The (001) facet of orthorhombic TaRhP (space group Pnma) (3.6 Å thick layer) was studied in PBEsol, where its surface formation energy equals 2.45 J/m².
Within r2SCAN, the (110) surface of Mg2NiCu (space group Fm-3m) (4.3 Å film) is found to have an electronic density of states near the Fermi level (within about 0.2 eV) of 0.534 states/eV per atom.
Within HISS, the (100) facet of orthorhombic sodium iron trifluoride (NaFeF3) (space group Pnma) (8.5 Å thick layer) is found to have an electron affinity (EA) of 1.87 eV.
Substitutional lead on the aluminum site in monoclinic Zr6AlC4 (space group P2_1/m) (sublattice concentration 1/4) was studied in r²SCAN+SOC, where its electronic density of states near the Fermi level (within about 0.4 eV) equals 0.328 states/eV per atom.
A neutral missing sulfur atom (site 1 of 3) in triclinic PbSn2S3 (space group P-1) (36-atom supercell, referenced to the pure elements) was studied in PET-MAD-S 1.6 (machine-learned potential), where its formation energy equals 2.37 eV.
rhombohedral Ti3W4 (space group R-3m) was studied in PBEsol, where its formation enthalpy equals -0.03 eV atom⁻¹.
Within PBEsol, tetragonal Ba2Sr2Cu (space group P4/mmm) is found to have an electronic density of states near the Fermi level (within about 0.4 eV) of 1.111 states/eV per atom, an isotropic shear modulus μ (Hill approximation) of 8.43 GPa, a Hill-averaged Young's modulus of 21.44 GPa, an elastic stiffness coefficient c11 of 26.08 GPa, an elastic stiffness coefficient c12 of 12.17 GPa and an elastic stiffness coefficient c13 of 9.08 GPa.
Within HSE06, a neutral gallium-on-silver antisite in tetragonal AgGa6Sn (space group P4/mmm) (32-atom supercell, referenced to the pure elements) (remark: doubtful: it includes the strain energy of another functional's geometry) is found to have a formation energy of -0.16 eV.
Substitutional bromine on the selenium site (site 2 of 6) in monoclinic Bi3InSe6 (space group P2_1/m) (sublattice concentration 1/24) was studied in LDA (remark: doubtful: it includes the strain energy of another functional's geometry), where its substitution energy equals -0.94 eV.
Within LDA, substitutional hafnium on the tantalum site in 2H-tantalum disulfide (12.5% Hf substitution) (remark: doubtful: the cells may differ in a second way, such as a distortion that only some of them made, so their differences needn't come from the stated change) is found to have an electronic density of states near the Fermi level (within about 0.4 eV) of 0.592 states/eV per atom.
Within PBEsol, substitutional nickel on the manganese site in orthorhombic MnAl6 (space group Cmcm) (sublattice concentration 1/4) (remark: doubtful: the average over energy may be far from the value at the Fermi level itself, and can even change the other way) is found to have an electronic density of states near the Fermi level (within about 0.4 eV) of 0.330 states/eV per atom.
monoclinic Cs3RbTeSSe4 (space group Cm) was studied in HSE06, where its calculated Eg equals 1.83 eV.